DFT results

Q: What does PBEsol give for ZrTaC (C2/m) (remark: without LO-TO splitting)?
A: The highest Γ-point phonon frequency is 637 cm⁻¹.

Q: What does SevenNet-l3i5 (machine-learned potential) give for SrMn2C2 (I4/mmm) (remark: without LO-TO splitting)?
A: The highest Γ-point phonon frequency is 529 cm⁻¹.

Q: What does PBEsol give for cubic SnInCu (No. 216) (remark: without LO-TO splitting)?
A: The highest Γ-point phonon frequency is 149 cm⁻¹.

Task: estimate the PBEsol result for orthorhombic Co$_{6}$Ti$_{5}$Sc (No. 71) (remark: without LO-TO splitting).
Answer: highest Γ-point phonon frequency 320 cm⁻¹

Task: estimate the SevenNet-0 (machine-learned potential) result for tetragonal NiCaSb$_{2}$ (No. 129) (remark: without LO-TO splitting).
Answer: highest Γ-point phonon frequency 177 cm⁻¹

Q: What does PBEsol give for monoclinic InBi$_{2}$S$_{4}$I (No. 12) (remark: without LO-TO splitting)?
A: The highest Γ-point phonon frequency is 277 cm⁻¹.

Task: estimate the PET-MAD-S 1.6 (machine-learned potential) result for orthorhombic Cu$_{3}$ZrHf (No. 63) (remark: without LO-TO splitting).
Answer: highest Γ-point phonon frequency 254 cm⁻¹

Q: What does PET-OMAD-S (machine-learned potential) give for Y4PtIn3 (P4/mmm) (remark: without LO-TO splitting)?
A: The highest Γ-point phonon frequency is 171 cm⁻¹.